| Crystal | Symmetry | Method | CIE 1976 lightness | Color coordinate a* | Yellowness (b*) | Chroma C* |
|---|---|---|---|---|---|---|
| TaZr5 | Cm | DFT-r2SCAN | 79 | 1 | 1 | 2 |
| Zn6Cu2Pd | P-62m | DFT-r2SCAN | 83 | 10 | 2 | 10 |
| Ni4Mg4Y3 | Immm | DFT-r2SCAN | 82 | 2 | -2 | 3 |
| SnIrLa | Pnma | DFT-r2SCAN | 72 | 3 | -2 | 3 |
| BiSr2F2 | I4/mmm | DFT-r2SCAN | 82 | -13 | 66 | 67 |
| AgBaTe2S4 | I-42m | r²SCAN+rVV10 | 70 | 3 | 7 | 7 |
| In4AuPdNa2 | Amm2 | DFT-r2SCAN | 83 | 1 | 2 | 2 |
| BiRhCa | Pnma | DFT-r2SCAN | 66 | 2 | -3 | 4 |